Relaxed structures from a DFT study of an O vacancy near the interface of amorphous HfO2 on monolayer WS2

They can include metastable forms and reference structures, such as a clean host or a free molecule. Learned potentials proposed many of the starting structures, and made any amorphous part.

A periodic cell (H8Hf46O95S32W16), relaxed in HSE06+D3(BJ):
197
Lattice="12.6808 0 0 0 10.9819 0 0 0 19.6542" pbc="T T T"
S 1.276 1.35 1.541
S 4.432 1.354 1.541
S 7.605 1.351 1.525
S 6.018 4.093 1.529
S 9.21 4.085 1.533
S 12.381 4.087 1.534
S 1.282 6.838 1.523
S 7.606 6.844 1.518
S 10.791 6.831 1.508
S 2.869 9.6 1.531
S 6.02 9.595 1.546
S 9.199 9.605 1.541
S 12.385 9.599 1.508
S 10.794 1.358 1.552
S 2.853 4.089 1.554
S 4.426 6.855 1.552
W 2.854 0.439 3.098
W 6.024 0.44 3.089
W 9.191 0.447 3.082
W 12.378 0.427 3.088
W 1.273 3.175 3.104
W 4.444 3.181 3.094
W 7.61 3.184 3.072
W 10.793 3.191 3.095
W 2.857 5.926 3.092
W 6.027 5.928 3.077
W 9.195 5.929 3.062
W 12.377 5.926 3.071
W 1.28 8.67 3.067
W 4.442 8.68 3.095
W 7.605 8.668 3.074
W 10.804 8.666 3.051
S 1.261 1.338 4.645
S 10.774 1.348 4.635
S 4.442 1.352 4.647
S 7.605 1.361 4.634
S 2.866 4.099 4.65
S 6.035 4.104 4.629
S 9.192 4.109 4.627
S 12.374 4.115 4.64
S 1.275 6.845 4.63
S 4.449 6.841 4.637
S 7.616 6.842 4.62
S 10.777 6.841 4.601
S 2.851 9.582 4.639
S 6.034 9.588 4.645
S 9.208 9.565 4.588
S 12.38 9.564 4.607
H 9.035 10.102 6.715
H 11.26 7.435 6.975
O 2.483 2.046 7.239
H 8.996 3.409 7.167
O 11.877 10.672 7.273
O 12.041 2.581 7.357
O 12.132 7.525 7.368
O 9.14 10.779 7.387
H 6.296 5.434 7.472
Hf 10.706 1.204 7.575
O 1.593 4.78 7.638
O 6.726 6.297 7.579
O 3.632 6.629 7.675
O 5.327 3.894 7.833
O 8.931 2.816 7.928
O 4.304 9.811 7.852
O 1.901 9.796 7.971
Hf 3.09 0.538 8.34
O 5.175 1.102 8.285
Hf 1.033 2.872 8.347
Hf 3.592 4.739 8.318
O 10.993 5.03 8.361
Hf 12.644 9.301 8.407
O 7.563 8.98 8.542
Hf 0.097 5.838 8.592
Hf 3.243 8.242 8.649
Hf 6.586 2.601 8.691
Hf 5.973 10.219 8.885
O 1.279 7.543 9.073
O 7.498 0.674 9.296
O 1.054 1.137 9.313
Hf 7.194 7.045 9.289
O 10.707 8.843 9.432
O 10.46 0.727 9.471
O 9.099 6.449 9.48
Hf 9.106 10.058 9.45
O 2.958 3.215 9.609
O 7.487 4.396 9.593
Hf 9.613 4.423 9.637
O 5.293 8.09 9.595
O 0.545 4.267 9.895
O 3.722 5.535 10.207
O 3.16 0.186 10.346
O 0.427 9.736 10.355
O 12.213 6.559 10.485
O 5.957 2.543 10.556
O 11.1 3.21 10.609
O 3.053 8.291 10.767
O 5.77 10.581 10.811
O 8.481 8.565 10.922
Hf 10.227 7.359 10.979
O 8.552 2.652 11.061
O 6.486 6.221 11.11
Hf 1.172 0.538 11.203
Hf 0.88 7.987 11.188
Hf 4.615 6.985 11.319
Hf 10.309 1.584 11.357
O 10.269 5.355 11.405
O 8.899 10.939 11.364
Hf 7.109 1.06 11.459
Hf 2.988 3.973 11.492
Hf 6.86 4.159 11.59
Hf 12.21 4.678 11.659
Hf 4.026 10.2 11.892
O 1.536 5.366 11.997
O 1.823 2.295 12.124
O 12.059 0.797 12.211
O 11.664 8.271 12.161
O 4.915 4.234 12.335
O 5.198 8.609 12.513
O 2.045 10.21 12.491
Hf 8.367 9.33 12.837
O 9.316 7.423 13.045
O 1.519 7.861 13.043
O 4.538 0.635 13.087
O 6.879 2.424 13.074
O 8.202 4.69 13.069
O 3.778 6.536 13.165
O 7.149 10.862 13.205
O 9.84 1.704 13.339
O 12.317 3.562 13.386
O 10.093 9.847 13.578
O 2.817 4.014 13.72
O 12.212 6.12 13.661
Hf 1.806 6.058 14
Hf 11.146 7.941 14.098
Hf 11.266 0.404 14.164
Hf 1.341 2.611 14.159
O 6.041 5.986 14.231
Hf 8.555 3.028 14.314
Hf 8.082 6.308 14.426
Hf 5.031 7.768 14.354
O 7.216 8.338 14.426
Hf 1.55 9.434 14.386
Hf 5.919 0.896 14.465
Hf 4.669 4.489 14.481
O 1.624 0.514 14.655
O 3.526 9.081 14.853
O 4.821 2.513 15.169
Hf 11.581 4.77 15.199
O 10.016 6.155 15.17
O 0.96 4.55 15.338
O 12.465 1.807 15.408
O 1.33 7.535 15.37
O 10.195 3.274 15.502
O 7.821 4.545 15.536
O 3.439 5.835 15.498
O 7.546 1.794 15.562
O 5.697 10.286 15.661
O 10.249 0.537 15.824
O 10.03 8.692 15.879
O 2.283 2.57 16.118
O 12 6.524 16.441
O 5.236 7.804 16.39
O 7.872 6.956 16.509
O 5.298 4.527 16.62
Hf 7.056 8.908 16.609
O 1.627 9.667 16.64
Hf 1.276 0.719 16.731
Hf 3.878 9.502 16.849
Hf 11.236 2.096 17.083
Hf 4.242 2.444 17.115
Hf 10.193 7.103 17.134
O 8.104 10.516 17.13
O 11.851 4.083 17.19
O 3.337 0.523 17.303
Hf 1.249 3.975 17.307
Hf 0.831 7.721 17.256
Hf 10.298 10.171 17.341
Hf 7.212 5.079 17.351
O 12.087 0.142 17.477
Hf 7.758 1.549 17.527
Hf 3.811 5.991 17.466
O 3.051 7.915 17.815
O 5.808 1.544 17.935
O 1.647 5.914 17.863
O 0.578 2.216 18.042
O 11.641 8.441 17.966
O 3.265 3.989 18.057
O 5.633 9.494 18.146
O 9.741 1.272 18.206
O 7.815 3.434 18.154
O 9.172 5.66 18.261
O 9.017 8.533 18.272
O 5.675 6.081 18.546
H 5.792 10.392 18.468
H 9.538 4.876 18.675
H 5.84 6.827 19.125
H 8.944 8.428 19.221

A periodic cell (H16Hf92O191S64W32, charge +2), relaxed in HSE06+D3(BJ):
395
Lattice="12.6809 10.9819 0 -12.6808 10.9819 0 0 0 19.6542" pbc="T T T"
S 1.213 1.333 1.544
S -3.528 4.069 1.539
S -0.361 4.069 1.538
S -5.125 6.829 1.517
S -1.945 6.816 1.51
S 1.225 6.822 1.524
S 7.548 6.836 1.545
S -9.875 9.585 1.524
S -6.718 9.582 1.543
S -3.537 9.592 1.539
S -0.352 9.583 1.508
S 2.814 9.582 1.535
S -8.306 12.322 1.538
S -5.131 12.322 1.527
S 1.219 12.316 1.538
S 4.38 12.315 1.544
S 7.55 12.315 1.542
S -6.719 15.065 1.538
S -0.362 15.057 1.535
S 2.795 15.053 1.545
S 5.966 15.055 1.527
S -1.955 17.799 1.534
S 1.22 17.803 1.519
S 4.372 17.816 1.536
S -0.37 20.56 1.515
S 2.794 4.073 1.555
S 4.372 6.84 1.564
S 5.964 9.576 1.567
S 9.113 9.591 1.595
S -1.944 12.328 1.557
S 10.727 12.32 1.569
S -3.528 15.059 1.552
W -0.363 0.409 3.095
W -1.946 3.177 3.104
W 1.214 3.159 3.106
W -6.71 5.913 3.068
W -3.542 5.915 3.065
W -0.361 5.911 3.073
W 2.797 5.908 3.095
W 5.968 5.912 3.093
W 7.533 8.649 3.112
W -8.298 8.661 3.083
W -5.135 8.654 3.07
W -1.936 8.652 3.05
W 1.221 8.655 3.068
W 4.38 8.665 3.108
W -9.885 11.404 3.093
W -6.716 11.406 3.087
W -3.549 11.413 3.084
W -0.36 11.394 3.087
W 2.796 11.406 3.098
W 5.963 11.407 3.104
W 9.127 11.418 3.111
W -8.296 14.146 3.095
W -5.131 14.15 3.08
W 1.216 14.143 3.099
W 4.386 14.147 3.089
W -1.942 14.159 3.102
W 7.552 14.152 3.08
W -3.545 16.898 3.088
W -0.361 16.893 3.077
W 2.802 16.891 3.081
W -1.941 19.631 3.075
W 1.22 19.635 3.064
S 1.208 1.321 4.646
S -3.547 4.099 4.634
S -0.362 4.103 4.644
S -5.125 6.829 4.616
S -1.959 6.829 4.604
S 1.217 6.83 4.631
S 4.384 6.823 4.646
S 7.552 6.819 4.647
S -3.533 9.548 4.587
S 9.146 9.549 4.617
S -9.885 9.563 4.631
S -6.709 9.57 4.638
S -0.36 9.55 4.605
S 2.786 9.57 4.644
S -8.297 12.314 4.644
S -5.136 12.323 4.637
S -1.961 12.314 4.636
S 1.205 12.308 4.643
S 4.379 12.324 4.649
S 10.723 12.319 4.649
S -6.708 15.063 4.637
S -3.546 15.068 4.639
S -0.358 15.082 4.642
S 2.811 15.068 4.641
S 5.972 15.077 4.626
S -1.954 17.804 4.624
S 1.227 17.811 4.625
S 4.393 17.808 4.625
S -0.352 20.53 4.613
S 2.808 4.081 4.651
S 5.961 9.578 4.669
S 7.539 12.337 4.654
H 9.027 10.066 6.721
H -3.672 10.152 6.681
H -1.4 7.449 6.936
H -1.357 18.441 6.939
H -3.694 3.383 7.135
H -3.693 14.415 7.14
O 2.497 13.019 7.216
O -10.204 13.052 7.247
O -0.78 10.693 7.266
O 11.895 10.671 7.277
O -0.618 13.585 7.333
O -0.654 2.572 7.36
H 6.276 5.445 7.424
O -0.539 7.537 7.355
O 9.149 10.739 7.395
O -3.526 10.813 7.362
O -0.501 18.531 7.368
O 6.736 6.289 7.546
Hf -1.949 12.205 7.541
Hf 10.698 12.168 7.55
H 6.32 16.421 7.472
O 1.585 4.775 7.631
O -5.964 6.315 7.591
O 1.627 15.775 7.619
O 3.629 6.613 7.672
O 3.648 17.64 7.68
O -8.368 9.84 7.846
O 4.318 9.8 7.833
O -7.356 14.892 7.821
O 5.347 14.877 7.821
O 8.928 13.783 7.906
O -3.746 13.851 7.925
O -10.766 9.814 7.988
O 1.912 9.798 7.958
Hf 1.012 2.874 8.347
Hf 3.582 4.726 8.31
O -1.675 5.033 8.332
Hf -9.585 11.545 8.338
Hf 3.112 11.516 8.314
O -7.505 12.121 8.284
O 5.194 12.069 8.266
Hf 1.06 13.862 8.313
Hf 3.622 15.744 8.3
O -1.636 16.031 8.347
Hf -0.026 9.309 8.389
Hf -0.016 20.299 8.424
O -5.12 9.023 8.491
Hf 0.103 5.849 8.568
Hf 3.248 8.239 8.624
O 7.585 8.946 8.56
Hf 0.142 16.843 8.57
Hf -9.418 8.267 8.656
Hf -6.088 13.617 8.675
Hf 6.6 13.574 8.665
Hf 5.994 10.196 8.859
Hf -6.698 10.261 8.861
O 1.287 7.545 9.064
O 1.308 18.539 9.098
O 1.055 1.143 9.328
Hf 7.215 6.991 9.269
Hf -5.468 7.097 9.271
O 7.51 11.634 9.289
O -5.179 11.7 9.269
O 1.055 12.135 9.294
O -3.576 6.449 9.443
O -1.972 8.862 9.409
Hf -3.568 10.087 9.407
O -2.218 11.733 9.444
O -3.539 17.448 9.444
Hf 9.12 10.033 9.45
O 10.459 11.695 9.454
O -1.945 19.821 9.45
O 2.957 3.215 9.625
Hf -3.055 4.426 9.6
O -7.375 8.125 9.603
O 5.308 8.065 9.568
O 2.992 14.208 9.583
O -5.189 15.444 9.585
Hf -3.048 15.422 9.587
O 7.508 15.353 9.576
O 0.546 4.279 9.886
O 0.598 15.266 9.882
O 3.739 5.529 10.206
O 3.736 16.533 10.199
O 0.438 9.732 10.346
O -9.505 11.177 10.345
O 3.159 11.172 10.324
O 0.462 20.716 10.385
O -0.464 6.566 10.467
O 5.972 13.512 10.538
O -6.702 13.57 10.548
O -0.442 17.549 10.482
O -1.573 3.21 10.592
O -1.559 14.199 10.558
O 3.064 8.308 10.743
O 5.779 10.55 10.788
O -6.877 10.604 10.803
O 3.075 19.288 10.792
Hf -2.451 7.369 10.93
O -4.222 8.565 10.854
O 8.51 8.518 10.952
O 8.555 13.61 11.044
O -4.118 13.679 11.044
Hf -2.423 18.338 10.975
O -6.168 6.222 11.083
O 6.504 6.236 11.13
Hf 0.892 7.981 11.173
Hf -11.487 11.529 11.21
Hf 1.169 11.523 11.17
Hf 0.91 18.968 11.208
Hf -8.033 6.988 11.307
Hf 4.632 7.004 11.277
O -3.794 10.957 11.321
Hf -2.367 12.589 11.319
Hf 10.312 12.563 11.318
O -2.404 5.362 11.371
O 8.906 10.911 11.364
Hf 7.117 12.025 11.428
Hf -5.557 12.079 11.437
O -2.407 16.332 11.382
Hf 3.003 3.989 11.493
Hf 3.005 14.963 11.457
Hf -0.467 4.683 11.636
Hf 6.884 15.13 11.557
Hf -5.79 15.175 11.59
Hf -0.452 15.672 11.598
Hf -8.619 10.197 11.865
Hf 4.028 10.209 11.864
O 1.536 5.381 11.989
O 1.553 16.369 12.003
O 1.837 2.301 12.144
O -1.023 8.285 12.135
O 1.844 13.274 12.095
O -0.625 0.793 12.211
O -0.637 11.777 12.201
O -1.008 19.276 12.16
O -7.739 15.204 12.345
O 4.932 15.204 12.309
O -7.439 8.609 12.522
O 5.175 8.599 12.533
O -10.588 10.234 12.515
O 2.056 10.241 12.484
Hf -4.405 9.32 12.763
Hf 8.315 9.301 12.831
O -4.448 4.665 13.049
O -3.379 7.419 12.981
O 1.564 7.876 13.027
O 4.535 11.649 13.04
O 3.798 6.487 13.122
O -8.14 11.6 13.097
O -5.794 13.437 13.071
O 6.892 13.399 13.067
O -4.452 15.708 13.124
O 3.807 17.502 13.142
O -3.321 18.373 13.149
O 1.547 18.861 13.093
O 7.128 10.849 13.183
O -5.529 10.901 13.194
O -2.876 12.718 13.307
O 9.833 12.699 13.301
O -0.35 14.507 13.311
O -0.33 3.602 13.396
O -2.714 9.86 13.527
O -0.493 17.081 13.597
O 2.819 4.036 13.731
O -0.451 6.181 13.672
O 9.977 9.82 13.666
O 2.832 14.999 13.702
Hf 1.803 6.074 13.989
Hf -1.613 7.977 14.045
Hf 1.837 17.05 13.979
Hf -1.496 11.376 14.126
Hf 11.214 11.389 14.133
Hf 1.388 13.553 14.116
Hf -1.501 18.968 14.109
Hf 1.364 2.615 14.166
O -6.599 5.963 14.188
O 6.106 5.982 14.261
Hf 4.966 7.703 14.339
Hf -4.148 14.022 14.306
Hf 8.572 13.995 14.302
Hf -4.571 6.288 14.388
Hf -7.598 7.738 14.359
O -5.442 8.328 14.399
O 7.193 8.339 14.441
Hf 1.603 9.452 14.376
Hf 5.91 11.923 14.411
Hf 4.683 15.478 14.436
Hf 1.656 20.466 14.404
Hf 4.681 4.497 14.456
Hf -6.763 11.901 14.457
Hf -4.559 17.315 14.505
O -0.343 20.666 14.48
O -0.426 9.62 14.551
O -10.895 11.53 14.712
O 1.711 11.532 14.677
O -9.12 8.987 14.919
O 3.55 9.105 14.857
Hf -1.063 15.614 14.996
O -2.629 6.229 15.127
Hf -1.074 4.826 15.185
O -7.867 13.519 15.16
O 4.82 13.516 15.157
O -0.211 12.819 15.35
O 0.969 15.559 15.274
O -0.201 1.729 15.37
O 0.98 4.58 15.359
O 1.342 7.552 15.379
O -2.476 14.241 15.444
O -2.371 17.219 15.361
O 1.027 18.428 15.433
O -2.434 3.307 15.454
O -4.794 4.541 15.521
O 3.498 5.923 15.457
O 3.492 16.878 15.472
O -5.165 12.844 15.584
O 7.546 12.761 15.569
O -4.718 15.61 15.623
O -6.952 10.32 15.677
O 5.678 10.366 15.661
O -2.447 11.571 15.822
O 10.157 11.606 15.787
O -2.767 8.758 15.893
O 2.279 2.596 16.149
O 2.286 13.583 16.102
O -2.308 19.674 16.073
O -7.302 7.821 16.373
O 5.2 7.817 16.389
O -0.683 6.537 16.487
O -4.745 6.932 16.481
Hf 6.922 8.962 16.538
O 7.946 7.093 16.596
Hf -5.49 8.902 16.587
O 1.622 9.704 16.641
O -7.361 15.54 16.607
O 5.368 15.544 16.58
O -10.922 9.667 16.675
Hf -11.35 11.703 16.744
Hf 1.262 11.741 16.717
Hf 3.825 9.532 16.865
Hf -8.635 9.559 16.867
Hf -1.425 2.136 17.019
Hf -1.449 13.151 17.046
O -0.806 15.252 17.041
Hf -2.496 7.153 17.121
Hf 4.253 13.395 17.107
Hf -8.418 13.469 17.12
O -0.822 4.092 17.174
O -4.56 10.593 17.175
Hf 1.286 14.995 17.246
Hf 1.25 3.991 17.324
Hf -5.389 5.073 17.342
Hf 0.828 7.745 17.254
Hf -2.406 10.234 17.348
Hf 10.22 10.321 17.329
O 8.081 10.408 17.304
O -9.294 11.537 17.319
O 3.306 11.535 17.331
Hf -2.448 18.027 17.299
Hf 1.203 18.725 17.337
O 12.095 11.011 17.423
O -0.605 11.194 17.44
Hf -5.485 16.11 17.401
Hf 3.804 6.029 17.456
Hf 7.744 12.528 17.532
Hf -4.932 12.592 17.548
Hf 3.968 16.919 17.451
O 1.654 5.935 17.844
O 3.024 7.944 17.821
O 1.852 16.878 17.781
O 3.268 18.901 17.841
O -1.073 8.524 17.914
O -0.619 18.276 17.911
O 0.541 2.194 18.005
O 3.274 4.032 18.047
O 5.809 12.515 17.95
O -6.872 12.573 17.952
O 0.519 13.3 17.991
O 3.334 14.942 18.032
O 5.561 9.521 18.14
O 7.837 14.388 18.144
O -3.451 5.656 18.236
O -3.73 8.547 18.247
O -6.904 9.453 18.15
O 9.76 12.299 18.167
O -2.925 12.377 18.186
O -4.924 14.477 18.209
O -3.603 16.71 18.403
O 5.645 6.13 18.549
O 9.745 8.638 18.544
H 5.735 10.409 18.481
O -6.891 6.06 18.554
H -6.706 10.302 18.559
H -3.047 4.919 18.7
H -3.308 15.985 18.963
H -6.725 6.803 19.139
H 5.786 6.831 19.189
H -3.88 8.49 19.192
H 9.242 8.65 19.361

A periodic cell (H16Hf92O191S64W32, charge +1, net moment 1 μB), relaxed in HSE06+D3(BJ):
395
Lattice="12.6809 10.9819 0 -12.6808 10.9819 0 0 0 19.6542" pbc="T T T"
S 1.294 1.372 1.538
S -3.453 4.106 1.53
S -0.283 4.108 1.531
S -5.058 6.864 1.515
S -1.872 6.852 1.506
S 1.299 6.86 1.522
S 7.622 6.864 1.515
S -9.794 9.621 1.527
S -6.642 9.617 1.544
S -3.462 9.627 1.537
S -0.277 9.619 1.506
S 2.886 9.621 1.53
S 6.036 9.616 1.545
S 9.215 9.625 1.538
S -8.23 12.357 1.539
S -5.059 12.355 1.522
S 1.294 12.352 1.54
S 4.449 12.357 1.539
S 7.621 12.354 1.521
S 10.812 12.361 1.549
S -6.645 15.095 1.528
S -3.454 15.087 1.53
S -0.282 15.088 1.53
S 6.036 15.096 1.527
S -1.872 17.832 1.504
S 1.3 17.84 1.519
S -0.278 20.602 1.503
S 2.871 4.111 1.553
S 4.443 6.877 1.552
S -1.869 12.361 1.55
S 2.871 15.092 1.553
S 4.444 17.858 1.55
W -1.86 8.687 3.048
W -1.86 19.668 3.046
W -0.286 0.446 3.084
W -1.871 3.212 3.092
W 1.29 3.196 3.101
W -6.636 5.949 3.075
W -3.469 5.949 3.06
W -0.287 5.946 3.069
W 2.874 5.947 3.091
W 6.045 5.949 3.076
W -8.221 8.701 3.092
W -5.059 8.689 3.07
W 1.297 8.691 3.066
W 4.459 8.701 3.095
W 7.621 8.688 3.071
W -9.81 11.441 3.094
W -6.64 11.443 3.087
W -3.473 11.449 3.079
W -0.286 11.429 3.086
W 2.871 11.441 3.096
W 6.04 11.442 3.087
W 9.206 11.449 3.076
W -8.22 14.184 3.093
W -5.053 14.187 3.07
W -1.87 14.194 3.092
W 1.29 14.178 3.102
W 4.461 14.184 3.092
W 7.627 14.187 3.069
W -3.469 16.931 3.058
W -0.286 16.928 3.067
W 2.874 16.928 3.09
W 1.298 19.673 3.062
S 1.278 1.358 4.64
S -3.472 4.13 4.625
S -0.29 4.135 4.638
S 2.884 4.12 4.649
S -5.047 6.864 4.617
S -1.887 6.862 4.598
S 1.292 6.866 4.629
S 4.468 6.863 4.636
S 7.635 6.863 4.617
S -9.813 9.602 4.635
S -6.628 9.609 4.642
S -3.455 9.585 4.584
S -0.284 9.586 4.605
S 2.868 9.603 4.638
S 6.053 9.609 4.643
S 9.227 9.584 4.582
S 1.278 12.342 4.643
S 10.789 12.349 4.63
S -8.222 12.354 4.645
S -5.058 12.364 4.632
S -1.89 12.351 4.632
S 4.46 12.355 4.646
S 7.623 12.364 4.631
S -6.628 15.106 4.627
S -3.471 15.112 4.625
S -0.289 15.119 4.637
S 2.884 15.102 4.648
S 6.053 15.107 4.627
S -1.886 17.844 4.596
S 1.292 17.849 4.626
S 4.467 17.845 4.635
S -0.282 20.566 4.601
H -3.654 10.141 6.689
H 9.041 10.072 6.718
H -1.4 7.472 6.948
H -1.394 18.411 6.953
H -3.705 3.395 7.134
O -10.209 13.047 7.236
O 2.489 13.027 7.247
H -3.691 14.426 7.174
O -0.793 10.691 7.281
O 11.873 10.667 7.264
O -0.654 2.577 7.352
H 6.281 5.442 7.427
O -0.538 7.554 7.365
O -3.538 10.809 7.368
O 9.132 10.753 7.389
O -0.633 13.587 7.361
O -0.534 18.504 7.37
O 6.73 6.292 7.549
Hf 10.695 12.177 7.542
H 6.295 16.424 7.465
O 1.581 4.784 7.621
O -5.967 6.309 7.576
Hf -1.964 12.205 7.561
O 1.601 15.763 7.648
O 3.626 6.628 7.657
O 3.638 17.615 7.681
O -8.38 9.832 7.839
O -7.361 14.892 7.817
O 5.327 14.87 7.833
O 4.312 9.8 7.853
O -3.76 13.836 7.938
O 8.92 13.795 7.906
O -10.78 9.809 7.967
O 1.909 9.797 7.977
Hf 1.016 2.882 8.338
Hf 3.58 4.743 8.299
O -1.682 5.043 8.325
Hf -9.597 11.54 8.332
Hf 3.104 11.515 8.334
O -7.516 12.111 8.276
O 5.189 12.071 8.275
Hf 3.596 15.723 8.319
Hf -0.028 9.32 8.416
Hf 1.041 13.852 8.355
O -1.681 16.023 8.384
Hf -0.031 20.286 8.399
O -5.131 9.011 8.502
Hf 0.096 5.856 8.566
Hf 3.248 8.234 8.649
Hf -9.432 8.255 8.636
O 7.576 8.949 8.576
Hf 0.108 16.822 8.601
Hf -6.1 13.609 8.677
Hf 6.589 13.577 8.679
Hf -6.714 10.249 8.865
Hf 5.988 10.202 8.873
O 1.284 7.541 9.076
O 1.288 18.534 9.075
O 1.049 1.149 9.31
Hf 7.181 6.996 9.28
Hf -5.489 7.081 9.27
O 7.51 11.643 9.3
O -5.194 11.685 9.271
O 1.035 12.116 9.319
O -3.587 6.46 9.438
O -1.985 8.865 9.424
Hf -3.584 10.079 9.418
O 10.456 11.713 9.448
O -1.958 19.827 9.438
Hf 9.109 10.051 9.457
O -2.23 11.727 9.457
O -3.577 17.448 9.493
O 2.954 3.224 9.602
Hf -3.073 4.444 9.592
O -7.389 8.111 9.588
O 5.291 8.065 9.588
O 2.965 14.194 9.614
O -5.209 15.433 9.593
Hf -3.071 15.414 9.646
O 7.49 15.367 9.58
O 0.555 4.288 9.89
O 0.555 15.249 9.908
O 3.709 5.554 10.191
O 3.713 16.517 10.213
O -9.523 11.183 10.341
O 3.157 11.18 10.338
O 0.436 9.723 10.374
O 0.43 20.726 10.353
O -0.491 6.568 10.458
O 5.961 13.518 10.549
O -6.727 13.554 10.543
O -0.446 17.549 10.496
O -1.582 3.232 10.562
O -1.58 14.195 10.616
O 3.053 8.3 10.771
O -6.908 10.602 10.801
O 5.78 10.568 10.795
O 3.062 19.289 10.759
Hf -2.471 7.375 10.948
O -4.238 8.56 10.872
O 8.53 8.583 10.968
O -4.131 13.659 11.037
Hf -2.424 18.351 10.967
O -6.197 6.223 11.086
O 6.482 6.237 11.132
O 8.547 13.632 11.055
Hf 0.876 7.961 11.19
Hf -11.507 11.53 11.194
Hf 1.164 11.52 11.206
Hf 0.902 18.984 11.185
Hf -8.064 6.988 11.302
Hf 4.606 6.988 11.326
O -3.809 10.945 11.332
Hf -2.377 12.567 11.344
Hf 10.306 12.591 11.296
O -2.431 5.364 11.374
O 8.917 10.954 11.374
Hf -5.572 12.073 11.437
O -2.4 16.349 11.412
Hf 2.963 4.003 11.472
Hf 7.102 12.036 11.455
Hf 2.986 14.95 11.495
Hf -0.487 4.702 11.631
Hf 6.861 15.14 11.572
Hf -5.833 15.164 11.59
Hf -0.468 15.652 11.667
Hf -8.647 10.202 11.871
Hf 4.03 10.211 11.872
O 1.518 5.42 11.984
O 1.533 16.341 12.018
O 1.808 2.312 12.114
O -1.045 8.27 12.145
O 1.816 13.275 12.133
O -0.637 0.817 12.19
O -0.644 11.761 12.217
O -0.981 19.257 12.191
O 4.895 4.267 12.32
O 4.916 15.198 12.336
O -7.475 8.607 12.511
O 5.196 8.621 12.505
O -10.635 10.205 12.479
O 2.072 10.249 12.507
Hf -4.414 9.318 12.782
Hf 8.431 9.367 12.857
O -3.404 7.417 13.013
O 1.527 7.884 13.043
O 4.591 11.634 13.046
O 1.552 18.839 13.043
O -4.49 4.702 13.063
O -8.188 11.602 13.108
O -5.817 13.428 13.062
O 6.889 13.408 13.074
O -4.483 15.687 13.073
O 3.778 17.505 13.142
O -3.319 18.411 13.072
O 3.79 6.552 13.199
O -5.566 10.886 13.181
O 7.185 10.867 13.217
O -2.876 12.695 13.323
O 9.834 12.741 13.313
O -0.378 3.587 13.364
O -0.362 14.542 13.4
O -2.725 9.846 13.547
O 10.18 9.868 13.603
O 2.796 4.039 13.696
O -0.489 6.157 13.672
O 2.811 14.995 13.733
O -0.469 17.088 13.678
Hf 1.799 6.084 14.006
Hf 1.796 17.031 14
Hf 1.324 2.641 14.138
Hf -1.619 7.957 14.073
Hf 11.193 11.545 14.134
Hf -1.561 18.844 14.097
O -6.646 5.974 14.218
O 6.048 6 14.249
Hf -1.497 11.359 14.157
Hf 1.344 13.569 14.172
Hf -7.655 7.739 14.344
Hf 5.066 7.8 14.347
Hf -4.138 14.017 14.312
Hf 8.524 14.046 14.323
Hf -4.616 6.318 14.421
O -5.496 8.333 14.411
O 7.249 8.345 14.42
Hf 1.611 9.45 14.398
Hf -4.596 17.292 14.439
Hf 1.625 20.407 14.383
Hf 4.651 4.516 14.471
Hf -6.782 11.893 14.455
Hf 5.928 11.881 14.464
Hf 4.657 15.464 14.475
O -0.422 9.602 14.551
O -11.144 11.481 14.633
O 1.725 11.518 14.698
O -9.154 9.086 14.838
O 3.558 9.091 14.866
O -7.875 13.517 15.146
Hf -1.11 4.797 15.195
O -2.678 6.186 15.156
O 4.821 13.49 15.173
Hf -1.095 15.724 15.223
O -2.637 17.155 15.178
O 0.944 4.558 15.325
O 1.185 18.555 15.342
O -0.24 1.852 15.39
O 1.352 7.537 15.391
O -0.222 12.736 15.382
O 0.964 15.528 15.357
O -2.495 3.289 15.49
O -4.871 4.559 15.536
O 3.412 5.801 15.52
O -2.489 14.245 15.494
O -4.836 15.548 15.549
O 3.438 16.866 15.482
O -5.154 12.79 15.558
O 7.544 12.784 15.566
O -6.995 10.307 15.666
O 5.712 10.279 15.651
O -2.482 11.52 15.837
O 10.23 11.539 15.825
O -2.714 8.709 15.898
O -2.496 19.684 15.876
O 2.273 2.569 16.092
O 2.284 13.56 16.14
O -0.688 6.528 16.449
O -7.448 7.824 16.375
O 5.241 7.806 16.392
O -4.831 6.958 16.503
O 7.903 6.986 16.518
O -0.668 17.428 16.542
Hf -5.623 8.914 16.599
Hf 7.044 8.916 16.62
O -11.055 9.671 16.608
O -7.374 15.512 16.621
O 5.29 15.526 16.607
O 1.652 9.662 16.669
Hf -11.396 11.713 16.714
Hf 1.295 11.692 16.745
Hf -8.786 9.516 16.857
Hf 3.88 9.492 16.874
Hf -1.445 2.116 17.083
Hf -2.494 7.12 17.138
O 8.125 10.507 17.11
Hf -1.443 13.044 17.076
Hf -8.432 13.444 17.099
Hf 4.245 13.416 17.122
O -0.837 4.094 17.188
O -4.605 10.525 17.163
O -0.825 15.012 17.192
Hf -2.45 18.088 17.166
Hf 1.242 3.982 17.293
Hf 0.836 7.714 17.268
O -9.345 11.512 17.286
O 3.352 11.504 17.325
Hf 1.251 14.941 17.328
Hf 0.841 18.688 17.282
Hf -5.472 5.089 17.358
Hf -2.416 10.178 17.372
Hf 10.306 10.189 17.353
O -0.605 11.1 17.445
O 12.098 11.117 17.417
Hf -5.457 16.073 17.364
Hf 3.812 5.979 17.476
Hf -4.928 12.544 17.524
Hf 7.766 12.53 17.53
Hf 3.813 16.966 17.464
O 3.063 7.901 17.833
O 3.046 18.904 17.792
O 1.64 5.908 17.872
O -6.878 12.547 17.926
O 5.822 12.517 17.936
O 1.676 16.885 17.869
O 0.566 2.217 18.022
O 3.255 3.982 18.049
O -1.052 8.448 17.958
O 0.586 13.17 18.05
O -0.987 19.421 17.994
O -7.049 9.479 18.149
O 7.827 14.415 18.134
O 3.279 14.965 18.062
O 5.638 9.513 18.153
O -2.942 12.247 18.215
O 9.758 12.241 18.212
O -4.864 14.427 18.16
O -3.517 5.669 18.253
O -3.684 8.529 18.285
O 9.076 8.554 18.284
O -3.49 16.643 18.262
O -7.008 6.088 18.541
O 5.682 6.08 18.547
H -6.871 10.36 18.502
H 5.786 10.417 18.466
H -3.146 4.896 18.682
H -3.133 15.861 18.689
H -6.847 6.819 19.141
H 5.833 6.792 19.171
H -3.779 8.412 19.231
H 9.018 8.478 19.238
